First-principles data

1. hexagonal Co5Zr (P6/mmm, #191): LDA (VWN) DOS near EF (about ±0.2 eV) 1.841 states/eV per atom, spin polarization near EF -44.62 %, largest atomic spin magnetic moment 1.208 μ_B
2. Ni5Cu3In4 (P3m1): TM DOS near EF (about ±0.4 eV) 0.568 states/eV per atom